Computed values

| crystal | functional | remark | result |
|---|---|---|---|
| CH<sub>2</sub>OH* dissociation to CHOH* + H* on the NiSi(111) surface exposing both Ni and Si | RPBE//rev-vdW-DF2 | the barrier may be too low, as DFT didn't follow the whole path | activation barrier relative to the adsorbed reactant 1.16 eV |
| AlHI<sub>2</sub>* → AlHI* + I* on the Al-terminated θ-CuAl<sub>2</sub>(001) surface | rev-vdW-DF2 | this method missed its lab check | activation barrier relative to the adsorbed reactant 0.16 eV; E<sub>TS</sub> − E(gas-phase reactant) -1.87 eV |